Computed values

Crystal & System & Theory & Remark & Ruthenium-chlorine distance in the transition-state geometry, for the bond that forms [angstrom] & Ru-Cl interatomic distance at the saddle point, shorter of two bonds the reaction breaks [angstrom] & Ru–Cl distance at the saddle point, longer of two bonds broken by the reaction [angstrom] & Lower bound on the imaginary frequency of the transition state [cm⁻¹] \\
\hline
Ru(10-10) with a terrace Cl coverage of 1.1 nm⁻² & etch step *RuO3 + *Cl → RuO3Cl(g) (the Ru is an adatom, and takes Cl from the terrace), surface area of 0.92 nm² per cell & r2SCAN+rVV10 & r2SCAN+rVV10's magnetism here may be an artefact; the saddle may be that of another motion & 3.37 & 2.27 & 3.52 & 70 \\